DFT results

gaseous As(NH2)(NHtBu)2, name: aminobis(tert-butylamino)arsine by ωB97M-V//ωB97X-D3(BJ) → N 2p contribution to the orbital from which the electron is removed in vertical ionisation 64 %, As 4p contribution to the orbital from which the electron is removed in vertical ionisation 17 %, As 4s contribution to the orbital from which the electron is removed in vertical ionisation 7 %, C 2p contribution to the orbital from which the electron is removed in vertical ionisation 7 %, RMS radius of the orbital vacated by vertical ionization 2.1 Å
gaseous LaCl2(NEt2), name: dichloro(diethylamido)lanthanum by ωB97M-V//ωB97X-D3(BJ) → N 2p contribution to the orbital from which the electron is removed in vertical ionisation 67 %, H 1s contribution to the orbital from which the electron is removed in vertical ionisation 13 %, La 5d contribution to the orbital from which the electron is removed in vertical ionisation 9 %, C 2p contribution to the orbital from which the electron is removed in vertical ionisation 6 %, RMS radius of the orbital vacated by vertical ionization 1.6 Å
gaseous YH(NMe2)2, name: bis(dimethylamido)hydridoyttrium by ωB97M-V//ωB97X-D3(BJ) → N 2p contribution to the orbital from which the electron is removed in vertical ionisation 71 %, H 1s contribution to the orbital from which the electron is removed in vertical ionisation 18 %, Y 4d contribution to the orbital from which the electron is removed in vertical ionisation 5 %, RMS radius of the orbital vacated by vertical ionization 1.7 Å